DFT results

1. BaSr2Ga2Si2, (010) film, about 12 Å thick (on the ordered crystal's own axes): HISS density of electronic states g(E) within roughly 0.2 eV on either side of the Fermi level 0.364 states/eV per atom
2. Ca<sub>4</sub>AuZn (P4/mmm), (101) face, 10.5 Å thick film: r2SCAN+D3(BJ)-ATM density of electronic states g(E) within roughly 0.2 eV on either side of the Fermi level 0.914 states/eV per atom
3. CuAlSTe (Cc): r²SCAN bulk modulus B 69 GPa
4. Sc3SbSe2 (C2/c), S substituting for Se (site 1 of 2), 1 in 12: GGA-PBEsol density of electronic states g(E) within roughly 0.4 eV on either side of the Fermi level 0.499 states/eV per atom